r2SCAN+rVV10 run on F-terminated m-ZrO2(-111) (18.0 F nm⁻²), reaction Zr* + 4 F* + HI(g) → Zr vacancy + ZrF3I(g) + HF(g) at a top Zr atom (originally bonded to 6 F; already out on the surface, 6.4 Å from its lattice site), rebuilt surface geometry, in-plane cell area 1.33 nm² (remark: this method missed its lab check on which materials etch; the surface has many rebuilt forms, and lower ones may exist; the surface is metastable, as it has a lower form) finished: overall ΔE per removed atom = 2.83 eV
HSE06 on r2SCAN geometries run on amorphous indium-gallium oxide (2:1 In:Ga), In atom (bonded to 6 O; 2.83 Å from the defect) at an O vacancy holding two H (charge +2; as one H on metal and a hydroxyl; the missing O was bonded to 1 In and 2 Ga; nearest metals Ga at 1.8 Å, Ga at 2.0 Å, In at 2.6 Å, In at 3.3 Å and In at 3.3 Å) (remark: such values missed their lab check, which had only other elements; a learned potential made the glass; includes a lasting rearrangement of the glass) finished: ¹¹⁵In nuclear quadrupole coupling constant (C_Q) = -198 MHz
rev-vdW-DF2 run on reaction Ir(cod)(Cp)* → Ir(Cp)* + cod* on Ir(211), cod: 1,5-cyclooctadiene (remark: this method missed its lab check; the barrier may be far too high, as the path may not begin at the reactant's lowest pose; only an estimate, as no saddle converged) finished: transition-state energy referenced to the vapour-phase reactant = 0.83 eV
r2SCAN+rVV10//rev-vdW-DF2 run on the reaction SiH2I2* → SiH2I* + I* on Si-terminated Mo3Si(110) precovered with 14.8 F per nm², 1.35 nm² cell (remark: the same calculation in rev-vdW-DF2 missed its lab check on clean surfaces' barriers; the layer has a lower arrangement that the search missed; the surface itself rearranges; counts from the reactant's rearranged layer; the top may be too high, as its layer is in a higher form than the reactant's; may include a further rebuilding of the surface; only an estimate, as no saddle converged) finished: transition-state energy referenced to the vapour-phase reactant = 1.80 eV
rev-vdW-DF2 run on bare GaN(10-10), ordered monolayer of the carboxylic acid C12H24O3 (R-COOH → RCOO* + H*, R = 11-hydroxyundecyl, H* on a surface anion), 3.04 molecules per nm², 1 per cell (remark: not checked against measurements) finished: SAM formation energy per molecule vs the unfunctionalized surface and gas-phase precursor (negative if exothermic) = -4.29 eV, energy change per unit area on reaction of the gas with the uncoated surface (negative if energy is released) = -13.1 eV/nm²
RPBE on r2SCAN geometries run on Ti in P63/mmc, Cd on Ti's site at the I2 stacking fault on (0001) (remark: not checked against measurements) finished: segregation energy at the site closest to the fault plane (negative = bound) = -0.325 eV
DFT-r2SCAN run on zinc telluride (ZnTe) in F-43m, under (111)[11-2] shear, all other stress components relaxed finished: normal strain ε_n across the shear plane at γ = 21% = -0.2 %, normal strain ε_n across the shear plane at γ = 24.5% = -0.3 %, normal strain ε_n across the shear plane at γ = 28% = -0.6 %, normal strain ε_n across the shear plane at γ = 31.5% = -0.9 %, normal strain ε_n across the shear plane at γ = 35% = -1.2 %, normal strain ε_n across the shear plane at γ = 38.5% = -1.5 %
binary-encounter-Bethe (BEB) theory on G0W0 levels//ωB97X-D3(BJ) run on gaseous Ni(CO)3(NCMe), name: (acetonitrile)tricarbonylnickel (remark: not checked against measurements) finished: maximum total electron-impact ionization cross section = 20.3 Å², electron energy at the peak of the ionisation cross section = 95 eV
TASK run on nitrogen vacancy with an added hydrogen atom near the interface of Al2O3 deposited on GaN(0001), 6.2 Å inside GaN from interface 2, Al2O3/GaN on the (000-1) N face (remark: one site in one model; a metastable level in HSE06; the passivant doesn't stay bonded at the defect; the same calculation in HSE06 missed its lab check) finished: thermodynamic charge transition level ε(+2/+1) referenced to the GaN valence band maximum = 2.00 eV
r2SCAN+rVV10 run on Sn_6 on single-layer MoSe2, without surface reaction (remark: this method missed its lab check) finished: energy of the heaped or upright form relative to the flat-lying form = -1.30 eV
RPBE ΔSCF on r2SCAN+rVV10 geometries run on bare (111)-oriented rhodium surface, surface Rh atom (bonded to 9 Rh, and to Co of the adsorbate; level with the adsorbate-free surface's top heavy atom) beside intact adsorbed CoCp2, adsorbed at a surface density of 1.01 × 10¹⁴ per cm² (remark: its lab check passed, but had no case like this; partly dissociated, with a bond stretched by over 18%; includes a rearrangement of the slab) finished: Rh 3d5/2 core-level binding energy relative to E_F (calibrated against one experimental peak) = 306.96 eV, Rh 3d5/2 binding energy shift relative to the substrate peak = -0.26 eV
DD-r2SCAN + one-dimensional multiphonon theory with HSE06 coupling run on anatase (titanium dioxide), Ge incorporated on the Ti sublattice, M_tot = 1 μ_B at q = +1, M_tot = 0 μ_B at q = 0 (remark: other routes probably dominate; such values missed their lab check badly, and real capture can be far faster) finished: direct multiphonon electron capture cross-section at 300 K, charge state +1 = 2.4e-21 cm²